DFT results

r²SCAN+rVV10 run on C8H7SbS2 in #4 finished: hole mass (harmonic mean over directions) = 2.272 m_e